First-principles data

tetragonal SrTiO3(001) surface with SrO termination, bare to begin with, plus 0.8 adsorbed HBr per nm², 1.21 nm² surface cell
functional: r²SCAN+rVV10
remark: from a provisional projection
bond-averaged Br-Sr ICOHP for added Br atoms with Sr coordination number 2: -0.87 eV
ICOBI bond index of the Br–Sr bonds, averaged over added Br with Sr coordination number 2: 0.15